Calculated properties

formula, symmetry, system, functional, remark, result, expt.
orthorhombic ordered Hf0.8Zr0.2N (010), Immm, 6.8 Å thin film, r2SCAN meta-GGA, -, surface energy 1.6 J/m², -
monoclinic Sc4YN5 (100), C2/m, 9.3 Å thin film, GGA-PBEsol, -, surface energy 3.0 J/m², -
LiMnRhO4, Imma, "neutral Mn vacancy, 28-atom cell, from the pure elements", GGA-PBEsol, -, formation energy 5.7 eV, -
tetragonal zirconium oxide (101), P42/nmc, 5.9 Å thin film, GGA-PBEsol, -, calculated smallest direct gap 3.960 eV, "ZrO2 (tetragonal, P42/nmc): smallest direct gap = 5.87 eV (film, nanostructure, 5 nm layers in Al2O3 nanolaminate, Al2O3 absorption subtracted, optical transmission and reflection)"
orthorhombic Sc3Y2N5, Immm, "C substituting for N (CN) (site 1 of 3), 20% C doping", GGA-PBE, -, lattice constant a 3.313 Å; lattice constant b 4.731 Å; lattice constant c 16.79 Å; mean distance from the doped site to its 6 nearest neighbours 2.411 Å; change in volume per atom 2.232 %, -
monoclinic Mo4S2SeTe5, Pm, -, HSE03, -, calculated widest gap near the Fermi level 0.849 eV; calculated gap between filled and empty levels 0.849 eV, -
MgPbSSe, R3m, "Cl substituting for S, 1 in 7", GGA-PBE, -, substitution energy 0.3 eV, -
Ni3Fe, Pmmn, "(100) surface, 4.0 Å film", GGA-PBEsol, -, mean distance to the nearest neighbour 2.390 Å; distance between the film's outermost nuclei 1.948 Å; shortest distance between two atoms 2.385 Å, -
triclinic BiSb3Se2Te4, P1, "neutral Bi antisite on the Sb site (BiSb) (site 1 of 3), 30-atom simulation cell", PBE+D3(BJ), -, calculated gap between filled and empty levels 0.069 eV, -
SrZn2Sb2, P-3m1, "Ge substituting for Sb, 1 in 12", r2SCAN meta-GGA, -, lattice constant a 4.473 Å; lattice constant c 7.729 Å; mean distance from the doped site to its 4 nearest neighbours 2.520 Å; change in volume per atom -1.623 %, -
InGa2Al2N5, Cm, "neutral Ga vacancy (site 2 of 2), 30-atom cell", GGA-PBE, -, net spin moment of the cell 3 μB; largest spin moment on one atom 0.755 μB, -
trigonal ordered CdSe0.5Te0.5, P3m1, "neutral Cd-site vacancy (VCd) (next to 3 Se and 1 Te), supercell size: 36 atoms, reference: pure elements", PET-MAD-S 1.6 (machine-learned potential), -, formation energy 2.8 eV, -
tetragonal HfRuSr2O6, I4/m, -, GGA-PBE, -, largest spin moment on one atom 1.338 μB, -
SnGeO4, P21/c, "(010) surface, 7.4 Å film", HSE06@PBE, -, ionization potential 8.7 eV, -
rhombohedral GaAuTe2 (11-20), R3m, 4.4 Å thin film, GGA-PBEsol, -, surface energy 0.1 J/m², -
CdBiO2Cl, -, sheet, SCAN, -, ionization potential 7.1 eV, -
monoclinic WNbGe2Si2, C2/m, -, PET-MAD-S 1.6 (machine-learned potential), without LO-TO splitting, highest zone-center phonon frequency 349 cm⁻¹, -
tetragonal Ti6Hf2CN7, I4/mmm, -, GGA-PBEsol, -, density of states within about 0.4 eV of the Fermi level 0.374 states/eV per atom, -
TiPtSi, Pnma, "neutral Ti-on-Pt antisite, 24-atom cell", GGA-PBE, -, mean outward shift of the defect site's first shell of neighbours -0.012 Å; largest shift of a host atom 0.109 Å, -
TiO, P-62m, "(10-11) surface, 9.5 Å film", MACE-MPA-0 (machine-learned potential), -, surface energy 1.1 J/m², -
diamond-cubic germanium, Fd-3m, "substitutional Sn (SnGe), 1 of 32 replaced", MACE-MPA-0 (machine-learned potential), -, substitution energy 0.2 eV, -
theta-Al2O3, C2/m, "(001) surface, 5.5 Å film", GGA-PBE, -, ionization potential 6.5 eV, -
trigonal Ga3AlN2P2, P3m1, -, WC, -, density of states within about 0.4 eV of the Fermi level 0.078 states/eV per atom, -
monoclinic Ga3AsSb2, Pm, "Ti substituting for Ga (TiGa) (site 3 of 6), 1 of 12 replaced", r2SCAN meta-GGA, doubtful: it includes the strain energy of another functional's geometry, substitution energy 1.1 eV, -
triclinic ordered Al0.25In0.75Se, P1, -, r2SCAN+D4, -, calculated band gap 1.6 eV, -
monoclinic Mg6As2BiSb, C2, "neutral As-site vacancy (VAs) (site 1 of 2), 30-atom simulation cell", GGA-PBE, "doubtful: the moment doesn't fit the electron count, so bands are partly filled on this k-mesh", net spin moment of the cell 0.778 μB; largest spin moment on one atom 0.042 μB, -
α-PbMgNa2 (10-10), -, 4.5 Å thin film, GGA-PBE, -, mean distance to the nearest neighbour 2.955 Å; distance between the film's outermost nuclei 2.975 Å; shortest distance between two atoms 2.754 Å, -
CuPt-ordered GaP0.5As0.5, R3m, "Si substituting for Ga (SiGa) (next to 1 As and 3 P), 25% Si doping", GGA-PBE, doubtful, net spin moment of the cell 0.016 μB; largest spin moment on one atom 0.003 μB, -
orthorhombic IrTiSi2 (010), Pmc21, 9.3 Å thin film, r2SCAN meta-GGA, -, mean distance to the nearest neighbour 2.390 Å; distance between the film's outermost nuclei 8.743 Å; shortest distance between two atoms 2.304 Å, -
monoclinic Al4Ni3, C2/m, -, DFT-LDA, -, density of states within about 0.2 eV of the Fermi level 0.500 states/eV per atom, -
monoclinic OsSbSe (100), P21/c, 11.7 Å thin film, SCAN, -, ionization potential 4.9 eV, -
Sn2Ta2Se3S5, -, sheet, SevenNet-0 (machine-learned potential), -, energy of mixing from TaSnS4 and TaSnSe4 as such sheets -8.826 meV/atom, -